Crystal  Case  Theory  Remark  Harmonic vibrational frequency [1/cm]
(0001)-oriented β-Si3N4 with 6.0 NH2 and 6.0 NH surface species per nm²  loss peak (mostly the antisymmetric N-H stretch of weakly hydrogen-bonded NH2 bonded to Hf and Si) in the infrared difference spectrum (after less before, reacting groups only, field normal to the surface, 20 cm-1 line width) of the step N-HfCl2(NH2)* + NH3 → N-HfCl(NH2)2* + HCl (earlier: HfCl4 binds at N-H and loses Cl as HCl, then NH3 replaces the grafted group's Cl with NH2, releasing HCl), 1.5 nm² supercell  r2SCAN+rVV10  such values missed their lab check in r2SCAN+rVV10; the product may have lower forms  3580